Computed values

[TASK on r2SCAN geometries] Mg-doped InAs (F-43m, 2.8×10²⁰ cm⁻³, 1.56% of In sites substituted), neutral dopant repeated periodically, cell clamped at the dopant-free r2SCAN+rVV10 lattice, SO coupling ignored (remark: not checked against measurements): Fermi level below the valence band edge (undoped host with as many holes in rigid bands) = 0.119 eV, density of states at the Fermi level (undoped host with as many holes in rigid bands) = 3.6e+21 per eV per cm³
[HSE06 on r2SCAN geometries] 3C-SiC:Al (F-43m, [Al] = 3.0×10²¹ cm⁻³, 6.25% of Si sites), periodic charge-neutral doping, pristine r2SCAN lattice constants, SOC not included (remark: not checked against measurements): Fermi level below the valence band edge (undoped host with as many holes in rigid bands) = 0.271 eV, density of states at the Fermi level (undoped host with as many holes in rigid bands) = 1.5e+22 per eV per cm³